Calculated properties

r2SCAN+D3(BJ)-ATM gives tetragonal Ca₅Se₄Te (space group I4/m, no. 87) ((001)-plane biaxial strain: -1%) a cell volume per atom of 26.5 A^3/atom. r²SCAN predicts that orthorhombic Nb₄Au (space group Fmmm, no. 69) has an average DOS within approximately ±0.2 eV of the Fermi level of 0.880 states/eV per atom. GGA-PBEsol predicts that rhombohedral MgY₂HfO₆ (space group R3̄, no. 148) has a bulk modulus of 112 GPa. GGA-PBEsol predicts that monoclinic KNa₂PO₃S (space group Cm, no. 8) has an effective mass of electrons of 0.42 mₑ. WC gives cubic SrTeF₆ (space group Fm3̄m, no. 225) an effective mass of electrons of 1.15 mₑ. HSE gives cubic Pt₃Al (space group Pm3̄m, no. 221) (-2.25% uniaxial deformation along [111]) an average DOS within approximately ±0.2 eV of the Fermi level of 0.526 states/eV per atom, an avg. Fermi velocity vF of 4.686 10⁵ m/s, a ΔE vs. the undeformed cell of 6.687 meV/atom and a uniaxial stress (+ tensile, − compressive) of -6.972 GPa. GGA-PBEsol gives double perovskite strontium aluminum niobate (remark: without LO-TO splitting) a highest-frequency Γ mode without LO–TO splitting of 839 cm⁻¹. HSE predicts that tetragonal HfTa₂N (space group P4/nmm, no. 129) (remark: without LO-TO splitting) has a highest-frequency Γ mode without LO–TO splitting of 577 cm⁻¹. DD-RSH-CAM gives tetragonal BiInO₂S (space group P4mm, no. 99) (at the lattice parameters of BiGaO₂S) a theoretical bandgap energy of 2.99 eV. r²SCAN predicts that rhombohedral caesium hexachloroantimonate (CsSbCl₆) (space group R3̄, no. 148) has a lowest Γ-point phonon frequency excluding acoustic modes (imaginary reported as negative) of 39.95 cm⁻¹, an average electronic part of the relative permittivity of 2.880, a static refractive index n(0) averaged over directions of 1.697 and a ne − no of 0.025. r²SCAN predicts that NbPd (space group Pmma) has a formation enthalpy of -0.27 eV per atom. optB88-vdW predicts that monoclinic SrZrSi₂O₇ (space group C2, no. 5) (remark: doubtful: it includes the strain energy of another functional's geometry) has a formation enthalpy of -3.28 eV per atom. HSE predicts that rhombohedral GaAl₃BAs₅ (space group R3m, no. 160) has a cell parameter a of 3.898 angstrom, a cell parameter along the c axis of 48.08 angstrom, a mass density of 4.220 g/cm^3, a ⟨dNN⟩ of 2.338 angstrom, a minimum first-shell distance around Ga of 2.414 angstrom and a maximum distance from Ga to its first-shell neighbors of 2.445 angstrom. PET-OMat-S (machine-learned potential) gives hexagonal TiPdGe (space group P6̄2m, no. 189) a lowest Γ-point phonon frequency excluding acoustic modes (imaginary reported as negative) of 71.16 cm⁻¹. HSE gives PtPdSn4 (space group P4/mmm) an average DOS within approximately ±0.2 eV of the Fermi level of 0.303 states/eV per atom. r²SCAN predicts that trigonal Ca₂Au₂PSb (space group P3m1, no. 156) (at p = 4 GPa) has a lowest Γ-point phonon frequency excluding acoustic modes (imaginary reported as negative) of 58.81 cm⁻¹. GGA-PBEsol predicts that zinc-blende SiGe (space group F-43m) (+2.25% uniaxial strain along [110], other dimensions held) has a ΔE vs. the undeformed cell of 5.351 meV/atom and a uniaxial stress (+ tensile, − compressive) of 3.509 GPa. AM05 predicts that tetragonal K₂CaCdSb₂ (space group P4̄m2, no. 115) has a bulk modulus of 21 GPa. GGA-PBEsol predicts that rhombohedral Y₂Al₂Se (space group R3̄m, no. 166) has a formation enthalpy of -1.01 eV per atom. r²SCAN gives rhombohedral InGa₂B₂Bi₅ (space group R3m, no. 160) an average DOS within approximately ±0.2 eV of the Fermi level of 0.170 states/eV per atom. SCAN+rVV10 gives LuInTa2O8 (space group Cm) a directional harmonic mean hole mass ⟨1/mh*⟩⁻¹ of 4.245 mₑ. GGA-PBEsol predicts that tetragonal Co₂NbSi₃ (space group P4̄m2, no. 115) has a c33 of 313.1 GPa, a c44 of 78.65 GPa, a VRH Poisson's ratio of 0.316, a polycrystalline P-wave velocity of 7.108 km/s, a transverse sound velocity vt of the polycrystalline aggregate of 3.690 km/s and a Debye temperature from elastic constants of 513.5 K. r²SCAN gives monoclinic Zn₃STeSe (space group Cc, no. 9) a total (electronic + ionic) dielectric constant of 9.8. rVV10 gives TiSnTaSe6 (space group P3m1) (-1% biaxial strain in the (10-10) plane) a cell volume per atom of 23.8 A^3/atom. BEEF-vdW predicts that Cs2HgS2 (space group I4/mmm) (remark: without LO-TO splitting) has a highest-frequency Γ mode without LO–TO splitting of 345 cm⁻¹. GGA-PBEsol gives trigonal MgCd₃STe₃ (space group P3m1, no. 156) (remark: without LO-TO splitting) a highest-frequency Γ mode without LO–TO splitting of 273 cm⁻¹. HSE gives rhombohedral Ti₂Hf₅C₇ (space group R3m, no. 160) a theoretical Eg^dir of 1.368 eV. GGA-PBEsol gives monoclinic Ti₂TaAl₃ (space group P2/m, no. 10) a polycrystalline P-wave velocity of 6.165 km/s, a transverse sound velocity vt of the polycrystalline aggregate of 3.481 km/s and a Debye temperature from elastic constants of 457.9 K. LAK gives trigonal RbHgBiBr₆ (space group P312, no. 149) (remark: doubtful: it includes the strain energy of another functional's geometry) a formation enthalpy of -1.11 eV per atom. HSE gives tetragonal SrLa₂S₂H₄ (space group I4/mmm, no. 139) a theoretical Eg^dir of 2.565 eV. r²SCAN predicts that tetragonal CdFe₂SiP (space group I4mm, no. 107) (remark: without LO-TO splitting) has a highest-frequency Γ mode without LO–TO splitting of 470 cm⁻¹. GGA-PBEsol gives trigonal Rb₂La₂SSe₃ (space group P3m1, no. 156) a cell volume per atom of 32.1 A^3/atom.